Calculated properties

At the LDA on r2SCAN+rVV10 geometries level, Si substituting for Al at the 180° domain wall on (21-30) in wurtzite AlN (IDB* domain wall, kink-to-kink distance 2½ cells, step carried by the kinks already present, charge state q = +1, planar defect density of 1 per 82 Å² of wall) (remark: not checked against measurements; uncorrected for its images' field, which can attract the wall) shows a defect binding energy at the domain wall, where positive values favor binding of 0.092 eV and an abs(ΔE) between the two domains of 0.000 eV.

At the r2SCAN+rVV10 level, Ti substituting for Al at the 180° domain wall on (21-30) in wurtzite AlN (IDB* domain wall, kink-to-kink distance 2½ cells, step carried by the kinks already present, charge state q = +1, planar defect density of 1 per 82 Å² of wall) (remark: not checked against measurements; uncorrected for its images' field, which can attract the wall) shows a defect binding energy at the domain wall, where positive values favor binding of 0.077 eV and an abs(ΔE) between the two domains of 0.000 eV.